When a substitutional W impurity at the B site (W_B) in BN in No. 216 is calculated with r²SCAN with HSE06 band edges (remark: an unsure finite-size correction), the zero phonon line (electron capture at charge +2) is 4.40 eV, the relaxation energy (electron capture at charge +2) is 0.53 eV, the mean phonon energy (electron capture at charge +2) is 126 meV, the lower bound on the Huang Rhys factor (electron capture at charge +2) is 4.2, the classical barrier to nonradiative capture (electron capture at charge +2) is 7.10 eV and the emission width at 300 K (electron capture at charge +2) is 0.61 eV. We ran transition-state theory on rev-vdW-DF2//r²SCAN+rVV10 on the reaction HfCp2Me2 → Hf(C5H5)2Me* + Me* (HfCp2Me2 = bis(cyclopentadienyl)dimethylhafnium) at a full inhibitor layer of 3-hexyne (bound by hexyne → C6H9* + ½ H2; 3.4 per nm²), less one molecule per cell, on clean W(110) surface (1.48 nm² cell, gas at 10 Pa) (remark: not checked against measurements; from a constrained structure, not a true saddle; other bonds change too; the product can fall back, so it assumes a further step that takes 1 s; with estimated vibrations) and found that its log10 of the net rate per site in s⁻¹, ignoring competing reactions (150 °C) is -27.3, its log10 of the net rate per site in s⁻¹, ignoring competing reactions (250 °C) is -23.2 and its log10 of the net rate per site in s⁻¹, ignoring competing reactions (350 °C) is -21.9. When substitutional W at a top-layer Si site of the Si-terminated NbSi2(10-12) surface (W relaxes off the site) is calculated with r²SCAN+rVV10 on rescaled rev-vdW-DF2 geometries (remark: the same calculation in rev-vdW-DF2 missed its lab check on pure metals), the substitution energy (W taken from solid W, Si returned to solid Si) is 3.31 eV and the segregation energy (from the like site 4.1 Å deep, negative if this site is favored) is 0.78 eV. We ran harmonic transition-state theory on r²SCAN+rVV10//rev-vdW-DF2 on the reaction Al(CH3CH(CH2)CH3)2* + TiBr4* → Al(CH3CH(CH2)CH3)2Br* + TiBr3* on Al-terminated γ-TiAl(110) (remark: the same calculation in rev-vdW-DF2 missed its lab check on barriers; the energy of spin polarization is rev-vdW-DF2's; the program warned about an electronic state; close to its periodic image, so may depend on the cell's size; the slab's lower magnetic state isn't used) and found that its log10 of the backward rate constant in s⁻¹ (300 °C, per site at unit coverages) is 11.9. When the band of the O-H stretch of OH bonded to Hf and Si (one mode per cell) at the reacting site before the step Hf-O-H* + SiCl4 → Hf-O-SiCl3* + HCl (earlier: HfCl4 binds at O-H and loses Cl as HCl, then H2O replaces the grafted group's Cl with OH, releasing HCl (three times)) on α-cristobalite SiO2(101) with 4.9 single silanols per nm² (1.6 nm² cell) is calculated with PBEsol, the mean length of the stretching bonds is 0.982 Å. We ran ωB97M-V/C-PCM//B3LYP-D4 on the aqueous cleavage of the Ga-N bond of [Ga(OH)3-NH2]⁻ (a cluster model of GaN in an alkali) by HCl (3 further explicit waters, etchant at 1 mol/L, its parts already together, a path on which the metal first binds the new group) (remark: this method missed its lab check; the change with temperature is unreliable; the metal has fewer neighbors than in many solids, so may react far more easily than its film; the metal may hold too few waters; ωB97M-V's barriers on metals are below measured ones) and found that its log10 of the Eyring rate per bond in s⁻¹ (80 °C, 1 mol/L of preassociated etchant) is 8.8. We ran HSE06 on r²SCAN+rVV10 geometries on an unsupported 6-cation-layer Hf0.5Zr0.5O2 (110) slab cleaved from the tetragonal P42/nmc phase (indexed on a 3.6 × 3.6 × 5.2 Å cell, Hf and Zr in alternate planes, with 2 × (O replaced by NH) on each face per 26 Å² cell) (remark: not checked against measurements; it may have no barrier to the lower form; sensitive to the arrangement of H; only metastable; the k-mesh can miss a band edge) and found that its electron affinity (from the bulk band edge, mean of both faces) is 0.76 eV. We ran ωB97X-D3(BJ) on Ni(CO)3 + NH3 → NiH(NH2)(CO)3 (gas phase, oxidative addition) and found that its Hirshfeld charge on the Ni in the first reactant is -0.04 e, its N-H distance (reacting bond in the second reactant) is 1.01 Å, its N-H Mayer bond order (reacting bond in the second reactant) is 1.00 and its Hirshfeld charge on the N in the second reactant is -0.33 e. When P21/c ZrO2 with 6.25% of the cations replaced by Ge (clamped to the polar phase's (001) plane at +2% biaxial strain, in its own lowest orientation, one quasi-random Zr30Ge2O64 cell) is calculated with HSE06 on r²SCAN+rVV10 geometries (remark: not checked against measurements), the energy relative to the polar Pca21 film is -81.6 meV per formula unit. We ran r2SCAN on an O atom (bonded to 2 In and 2 Zn at 1.92 to 2.30 Å) in a-InGaZnO (In:Ga:Zn = 1:1:2) (defect-free, quenched sample 6) (remark: such values missed their lab check; a learned potential made the glass) and found that its quadrupole coupling C_Q of ¹⁷O is -2.28 MHz and its field-gradient asymmetry η is 0.77. When e + AuF → Au+ + F- + e (ion-pair production, gas phase) is calculated with B2GP-PLYP-D3(BJ)//ωB97X-D3(BJ) (remark: not checked against measurements), the thermochemical threshold energy at 0 K is 8.79 eV. We ran r2SCAN on O_i defect in amorphous In-Zn oxide, cation ratio In:Zn = 1:1 (at a site where it rests at charge 0 as a peroxide ion, with O bonded to Zn at 1.94 Å, In at 2.22 Å, Zn at 2.38 Å, and O bonded to Zn at 1.95 Å, In at 2.28 Å, Zn at 2.47 Å, Fermi level at the conduction band minimum, against ½O2) (remark: a learned potential made the glass; not checked against measurements, and a related check on crystals missed; a single hole may be bound too weakly; one site in one model) and found that its formation energy (charge -1) is 0.50 eV. We ran r²SCAN+rVV10 on an unsupported 8-cation-layer ZrO2 (112) slab cleaved from the tetragonal P42/nmc phase (indexed on a 3.6 × 3.6 × 5.2 Å cell, in-plane lattice relaxed, with areas as cut, bare) (remark: not checked against measurements; the film left that phase as it relaxed, and what it became depends on the search) and found that its excess energy per surface area (mean of both faces, relative to the crystal) is 1.531 J/m², its energy relative to the bulk monoclinic (P21/c) phase is 502.5 meV per cation and its magnitude of the difference between its faces' vacuum levels is 0.00 eV. When O_ad on NiSi2(111) (Si termination) (2.0 O atoms/nm², most stable site) is calculated with rev-vdW-DF2 (remark: this method missed its lab check on pure metals), the adsorption energy (O taken from gaseous H2O minus H2, negative if exothermic) is 0.00 eV. When MoF on the (111) surface of molybdenum is calculated with rev-vdW-DF2, the shortest bond from adsorbate Mo to surface Mo is 2.45 Å, the shortest bond from adsorbate F to surface Mo is 2.14 Å and the Mo-F bond length within the adsorbate is 2.09 Å. When an anatase TiO2 supercell of 8 formula units with 2 Ti replaced by Al and 1 O vacancy (lowest arrangement found, (001) film at 0% biaxial strain, space group P-1, the ideal anatase cell's axes a ≤ b) is calculated with LDA (remark: not checked against measurements; the anatase cell is partly reconstructed; its symmetry isn't settled), the lattice constant a is 3.392 Å, the lattice constant b is 3.578 Å, the lattice constant c is 10.212 Å, the volume per formula unit is 30.12 Å³ and the largest deviation of a cell angle from 90° is 13.0 degrees. We ran LDA on r²SCAN+rVV10 geometries on W substituting for Ti at the 180° domain wall on (100) in tetragonal BaTiO3 (with a and b clamped to SrTiO3, charge +2, defect at (0.5, 0.5, 0.5) of the non-polar parent's cell, one defect per 65 Å² of wall, wall moving held flat) (remark: not checked against measurements; may not be converged with the cell's length) and found that its barrier for the same area of wall without the defect is 0.350 eV. We ran LAK with a full core hole on r²SCAN geometries on an O atom (neighbours Ga at 1.87 Å (which has 4 O), In at 2.09 Å (5 O), In at 2.10 Å (4 O); 2.35 Å from the defect) at an O vacancy (charge 0; the missing O was bonded to 3 In; nearest metals In at 1.7 Å, In at 2.1 Å, In at 2.1 Å, In at 3.1 Å and In at 3.6 Å) in a-InGaZnO (In:Ga:Zn = 10:1:1) (1 eV broadening, energy scale calibrated to ZnO's measured peak) (remark: not checked against measurements; a learned potential made the glass) and found that its peak cross-section of the O K-edge absorption (the only peak) is 0.96 Mb. When a Ga atom (bonded to 5 O at 1.88 to 2.01 Å) (the 2nd highest in coupling of 3 such) in Ga2O3 in the amorphous state (defect-free, quenched sample 3) is calculated with r²SCAN with semicore states (remark: such values missed their lab check; a learned potential made the glass), the quadrupole coupling C_Q of ⁷¹Ga is 17.2 MHz. We ran r²SCAN+rVV10//rev-vdW-DF2 on cyclo[C(CH2CH3)(O)CHCCHCH]* on Rh(211) (remark: the same calculation in rev-vdW-DF2 missed its lab check; the slab's lower magnetic state isn't used) and found that its formation energy (against CH4(g), H2O(g) and H2(g)) is 6.80 eV. When the gas-phase ion-pair formation e⁻ + AlMe → Al⁺ + CH3⁻ + e⁻ is calculated with PBE0-D3(BJ)//ωB97X-D3(BJ) (remark: not checked against measurements), the thermochemical threshold energy at 0 K is 9.10 eV. When Au diffusing by the vacancy mechanism in WSi2 in No. 139 (on W's site, paired with a vacancy of W) is calculated with r2SCAN (remark: not checked against measurements; may not be converged with the cell's size), the solute-vacancy binding energy (positive if they attract) is 0.45 eV. When neutral Si–Ge bond hydrolysis in SiH2(OH)–Ge(SiH3)3 (SiGe cluster model) in water (3 further explicit waters, in pure water, associative path) is calculated with ωB97M-V/SMD//B3LYP-D4 (remark: this method missed its lab check), the electronic energy of the reactant complex relative to the separated reactants is -36.0 kJ/mol, the electronic energy of the first intermediate relative to the separated reactants (adduct) is 0.9 kJ/mol, the electronic energy of the second transition state relative to the separated reactants (Si-Ge breaks and H transfer) is 17.8 kJ/mol, the electronic energy of the second intermediate relative to the separated reactants (with the bond broken and a new group on the center) is -17.2 kJ/mol, the electronic energy of the third transition state relative to the separated reactants (H transfer) is 1.4 kJ/mol and the electronic energy of the product complex relative to the separated reactants is -103.3 kJ/mol. When the gas-phase dissociative ionization e⁻ + Ga(CH2Ph)Cl2 → Ga(CH2Ph)Cl + Cl⁺ + 2 e⁻ is calculated with B2GP-PLYP-D3(BJ)//ωB97X-D3(BJ) (remark: not checked against measurements), the thermochemical threshold energy at 0 K is 17.16 eV.